Simulation summary

With B3LYP-D4/C-PCM, we obtain for the third transition state in the aqueous cleavage of the Si-P bond of SiH2(OH)-PH2 (a cluster model of phosphorus-doped silicon) by water (helped by NH3) (3 further explicit waters, etchant at 1 mol/L, associative path; at this point: H transfer) a Si-P distance (bond to the leaving group) of 4.009 Å and a magnitude of the imaginary frequency of 1207 cm-1. With B3LYP-D4/C-PCM, we obtain for the second transition state in the aqueous oxidation of the Si-P bond of SiH2(OH)-PH2 (a cluster model of phosphorus-doped silicon) by H2O2 (3 further explicit waters, etchant at 1 mol/L, multistep oxidation; at this point: 2 H transfers) a Si-P distance (bond to the leaving group) of 2.289 Å and a magnitude of the imaginary frequency of 470 cm-1.